Relaxed structures from a DFT study of these cases:
- the reaction MnI* + Cl* + HI(g) → MnI2* + HCl(g) at a top Mn atom (originally bonded to 5 Cl) on MnCl2(10-14)
- the reaction MnI2* → Mn vacancy + MnI2(g) at a top Mn atom (originally bonded to 5 Cl) on MnCl2(10-14)
- the reaction Mn* + 2 Cl* → Mn vacancy + MnCl2(g) at a top Mn atom (originally bonded to 5 Cl) on MnCl2(10-14)
- the reaction Mn* + 2 Cl* + 2 HI(g) → Mn vacancy + MnI2(g) + 2 HCl(g) at a top Mn atom (originally bonded to 5 Cl) on MnCl2(10-14)
- the etch reaction MnCl2(s) + 2 HI(g) → MnI2(g) + 2 HCl(g) of bulk MnCl2 (R-3m)
- a top Mn atom (originally bonded to 5 Cl) carrying 1 I (the surface has 1 Cl fewer) on MnCl2(10-14)
- a top Mn atom (originally bonded to 5 Cl) carrying 2 I (the surface has 2 Cl fewer) on MnCl2(10-14)

They can include metastable forms and reference structures, such as a clean host or a free molecule. Learned potentials proposed many of the starting structures, and made any amorphous part.

A slab (46 Cl, 2 I and 24 Mn atoms, net moment 120 μB), relaxed in r2SCAN+rVV10 with the first 18 atoms held:
72
Lattice="13.1473 0 0 5.2802 12.0403 0 0 0 27.5" pbc="T T F"
Cl 13.055 0.14 6
Cl 2.979 2.147 6
Cl 6.051 4.154 6
Cl 9.121 6.161 6
Cl 12.193 8.168 6
Cl 15.264 10.174 6
Cl 8.175 0.903 6.336
Cl 11.246 2.909 6.336
Cl 14.317 4.916 6.336
Cl 4.241 6.923 6.336
Cl 7.312 8.93 6.336
Cl 10.383 10.937 6.336
Mn 10.707 0.38 6.488
Mn 13.779 2.386 6.488
Mn 3.703 4.393 6.488
Mn 6.774 6.4 6.488
Mn 9.845 8.407 6.488
Mn 12.916 10.414 6.488
Mn 8.022 1.137 8.825
Mn 11.098 3.135 8.828
Mn 14.166 5.147 8.832
Mn 4.087 7.157 8.835
Mn 7.15 9.175 8.834
Mn 10.222 11.179 8.833
Cl 10.532 0.651 8.926
Cl 5.54 1.583 8.878
Cl 13.602 2.657 8.925
Cl 8.624 3.578 8.876
Cl 3.521 4.669 8.926
Cl 11.688 5.587 8.861
Cl 6.59 6.686 8.925
Cl 14.763 7.591 8.894
Cl 9.651 8.695 8.923
Cl 4.676 9.604 8.918
Cl 12.731 10.695 8.924
Cl 7.741 11.622 8.908
Cl 12.174 8.172 11.337
Cl 7.959 1.216 11.379
Mn 5.484 1.675 11.442
Cl 2.991 2.175 11.414
Cl 11.054 3.244 11.385
Mn 8.577 3.653 11.438
Cl 6.08 4.153 11.377
Cl 14.084 5.229 11.394
Mn 11.609 5.699 11.415
Cl 9.11 6.152 11.357
Cl 4.019 7.227 11.404
Cl 7.103 9.26 11.406
Cl 15.28 10.138 11.413
Cl 10.173 11.276 11.39
Cl 13.04 0.114 11.473
Mn 14.683 7.665 11.466
Mn 4.63 9.669 11.493
Mn 7.689 11.718 11.478
Mn 5.964 4.373 13.831
Mn 8.969 6.418 13.802
Mn 11.954 8.454 13.774
Mn 14.987 10.436 13.847
Mn 12.844 0.4 13.923
Mn 2.915 2.418 13.876
Cl 8.47 3.851 13.925
Cl 11.447 5.923 13.929
Cl 14.438 7.869 13.945
Cl 7.615 11.967 13.943
Cl 5.406 1.867 13.964
Cl 10.434 0.666 14.11
Cl 3.633 4.694 14.272
Cl 9.617 8.697 14.256
Cl 12.66 10.685 14.339
Cl 6.674 6.59 14.44
I 4.567 9.685 14.419
I 13.532 2.846 14.888

A slab (46 Cl, 2 I and 24 Mn atoms, net moment 120 μB), relaxed in r2SCAN+rVV10 with the first 18 atoms held:
72
Lattice="13.1473 0 0 5.2802 12.0403 0 0 0 27.5" pbc="T T F"
Cl 13.055 0.14 6
Cl 2.979 2.147 6
Cl 6.051 4.154 6
Cl 9.121 6.161 6
Cl 12.193 8.168 6
Cl 15.264 10.174 6
Cl 8.175 0.903 6.336
Cl 11.246 2.909 6.336
Cl 14.317 4.916 6.336
Cl 4.241 6.923 6.336
Cl 7.312 8.93 6.336
Cl 10.383 10.937 6.336
Mn 10.707 0.38 6.488
Mn 13.779 2.386 6.488
Mn 3.703 4.393 6.488
Mn 6.774 6.4 6.488
Mn 9.845 8.407 6.488
Mn 12.916 10.414 6.488
Mn 8.022 1.13 8.83
Mn 11.101 3.129 8.831
Mn 14.169 5.144 8.83
Mn 4.086 7.164 8.832
Mn 7.15 9.182 8.831
Mn 10.223 11.177 8.834
Cl 10.532 0.648 8.929
Cl 5.544 1.576 8.885
Cl 13.602 2.654 8.929
Cl 8.624 3.574 8.865
Cl 3.521 4.671 8.925
Cl 11.692 5.576 8.863
Cl 6.587 6.693 8.924
Cl 14.758 7.593 8.881
Cl 9.653 8.696 8.923
Cl 4.672 9.617 8.904
Cl 12.732 10.692 8.926
Cl 7.741 11.627 8.904
Cl 6.066 4.147 11.347
Cl 9.124 6.161 11.33
Cl 12.193 8.148 11.342
Cl 7.974 1.229 11.389
Cl 3.002 2.157 11.429
Cl 11.033 3.238 11.395
Mn 8.557 3.679 11.421
Cl 14.098 5.232 11.39
Mn 11.624 5.68 11.42
Cl 4.023 7.25 11.391
Mn 14.697 7.675 11.445
Cl 7.093 9.27 11.393
Cl 15.248 10.158 11.434
Cl 10.175 11.267 11.39
Cl 13.042 0.162 11.506
Mn 5.501 1.659 11.451
Mn 4.615 9.707 11.474
Mn 7.685 11.717 11.471
Mn 5.953 4.447 13.789
Mn 8.933 6.457 13.767
Mn 11.961 8.38 13.783
Mn 2.976 2.403 13.887
Cl 8.431 3.926 13.928
Cl 11.445 5.901 13.93
Mn 15.036 10.279 13.894
Mn 12.961 0.287 13.988
Cl 5.432 1.876 13.963
Cl 14.528 7.818 13.957
Cl 4.493 9.837 13.962
Cl 7.617 11.883 13.961
Cl 3.648 4.707 14.273
Cl 6.611 6.708 14.283
Cl 9.625 8.688 14.277
Cl 12.655 10.591 14.27
I 13.627 2.837 14.845
I 10.365 0.693 14.868

A slab (46 Cl, 2 I and 24 Mn atoms, net moment 120 μB), relaxed in r2SCAN+rVV10 with the first 18 atoms held:
72
Lattice="13.1473 0 0 5.2802 12.0403 0 0 0 27.5" pbc="T T F"
Cl 13.055 0.14 6
Cl 2.979 2.147 6
Cl 6.051 4.154 6
Cl 9.121 6.161 6
Cl 12.193 8.168 6
Cl 15.264 10.174 6
Cl 8.175 0.903 6.336
Cl 11.246 2.909 6.336
Cl 14.317 4.916 6.336
Cl 4.241 6.923 6.336
Cl 7.312 8.93 6.336
Cl 10.383 10.937 6.336
Mn 10.707 0.38 6.488
Mn 13.779 2.386 6.488
Mn 3.703 4.393 6.488
Mn 6.774 6.4 6.488
Mn 9.845 8.407 6.488
Mn 12.916 10.414 6.488
Mn 8.019 1.137 8.825
Mn 11.098 3.135 8.825
Mn 14.164 5.148 8.825
Mn 4.086 7.157 8.835
Mn 7.157 9.169 8.838
Mn 10.228 11.175 8.836
Cl 10.53 0.65 8.926
Cl 5.538 1.578 8.888
Cl 13.602 2.656 8.926
Cl 8.618 3.581 8.868
Cl 3.52 4.67 8.925
Cl 11.689 5.585 8.865
Cl 6.591 6.686 8.927
Cl 14.76 7.599 8.887
Cl 9.657 8.69 8.925
Cl 4.685 9.601 8.932
Cl 12.734 10.693 8.925
Cl 7.748 11.606 8.932
Cl 7.965 1.228 11.378
Cl 2.985 2.132 11.411
Cl 11.037 3.231 11.372
Mn 8.561 3.673 11.426
Cl 6.066 4.178 11.357
Cl 14.105 5.24 11.378
Mn 11.629 5.675 11.425
Cl 9.126 6.156 11.371
Cl 4.01 7.23 11.403
Cl 12.163 8.162 11.355
Cl 7.111 9.238 11.427
Cl 15.278 10.163 11.412
Cl 10.198 11.269 11.401
Cl 13.085 0.094 11.487
Mn 5.496 1.683 11.459
Mn 14.673 7.69 11.456
Mn 4.633 9.66 11.515
Mn 7.722 11.682 11.51
Mn 2.81 2.547 13.835
Mn 5.923 4.421 13.805
Mn 9.006 6.349 13.827
Mn 12.002 8.392 13.803
Mn 14.975 10.491 13.84
Mn 12.819 0.51 13.912
Cl 5.43 1.971 13.942
Cl 8.463 3.857 13.921
Cl 11.5 5.839 13.923
Cl 14.446 7.86 13.94
Cl 10.443 0.734 14.176
Cl 13.566 2.778 14.169
Cl 3.574 4.745 14.324
Cl 12.654 10.672 14.329
Cl 6.679 6.616 14.396
Cl 9.692 8.586 14.398
I 4.483 9.695 14.41
I 7.755 11.835 14.408

A molecule (2 I and 1 Mn atoms, net moment 5 μB), relaxed in r2SCAN+rVV10:
3
pbc="F F F"
Mn 0.001 -0.001 0
I 1.874 1.312 1.026
I -1.875 -1.311 -1.026
